First-principles data

| crystal | symmetry | system | method | remark | result |
|---|---|---|---|---|---|
| ordered NiGe0.5Si0.5(010) surface | P21/m, no. 11 | d_slab = 5.1 Å | GGA-PBEsol | - | density of states within about 0.2 eV of the Fermi energy 0.457 states/eV per atom |
| O'3-NaNiO2 | C2/m | (100) surface, 10.0 Å film | GGA-PBEsol | doubtful | density of states within about 0.2 eV of the Fermi energy 0.229 states/eV per atom; spin polarization near EF -44.70 % |
| PtAuSn2 | P-3m1 | (11-20) surface, 8.6 Å film | r²SCAN | - | density of states within about 0.2 eV of the Fermi energy 0.592 states/eV per atom |
| nickel monosilicide | - | (001) surface slab, thickness: approx. 11 Å | r²SCAN | - | density of states within about 0.2 eV of the Fermi energy 0.350 states/eV per atom |
| TiCuAl3 | P3m1 | - | GGA-PBE | - | density of states within about 0.2 eV of the Fermi energy 0.592 states/eV per atom |
| B2 CoGa(110) surface | Pm-3m, no. 221 | d_slab = 10.2 Å | r2SCAN+rVV10 | - | density of states within about 0.2 eV of the Fermi energy 0.622 states/eV per atom |
| Fe2Ni(0001) surface | P-3m1, no. 164 | d_slab = 12.3 Å | GGA-PBE | - | density of states within about 0.2 eV of the Fermi energy 1.206 states/eV per atom; spin polarization near EF -72.81 %; largest on-site spin moment 3.009 μB |
| niobium(IV) sulfide | R-3m, no. 166 | 2D slab, 3-layer | r2SCAN+rVV10 | - | density of states within about 0.2 eV of the Fermi energy 0.553 states/eV per atom |
| 1T-vanadium(IV) telluride | P-3m1, no. 164 | 2D slab, 1-layer | LDA | - | density of states within about 0.2 eV of the Fermi energy 0.693 states/eV per atom; spin polarization near EF -20.99 %; largest on-site spin moment 0.728 μB |
| Ta2NbP3(10-10) surface | P-62m, no. 189 | d_slab = 19.7 Å | GGA-PBEsol | - | density of states within about 0.2 eV of the Fermi energy 0.321 states/eV per atom |
| theta-Al2Cu | I4/mcm | - | rVV10 | - | density of states within about 0.2 eV of the Fermi energy 0.340 states/eV per atom |
| Hf4C3N | R-3m | - | GGA-PBE | - | density of states within about 0.2 eV of the Fermi energy 0.151 states/eV per atom |
| Ir3CuCo2Al6(10-10) surface | P-3m1, no. 164 | d_slab = 7.3 Å | GGA-PBE | - | density of states within about 0.2 eV of the Fermi energy 0.469 states/eV per atom |
| AuGa2(111) surface | Fm-3m, no. 225 | d_slab = 7.0 Å | GGA-PBE | - | density of states within about 0.2 eV of the Fermi energy 0.385 states/eV per atom |
| α-titanium(0001) surface | - | d_slab = 13.9 Å | GGA-PBE | - | density of states within about 0.2 eV of the Fermi energy 1.523 states/eV per atom |
| In2AlAsSb2 | P3m1, no. 156 | - | GGA-PBE | - | density of states within about 0.2 eV of the Fermi energy 0.052 states/eV per atom |